r2SCAN+D4 gives As5N2S8Cl5 (P1) a formation energy of -0.2 eV per atom.
HSE06 predicts that ZnHgCs2F6 (Fm-3m, No. 225) has a net magnetic moment of 0.0 μB per atom.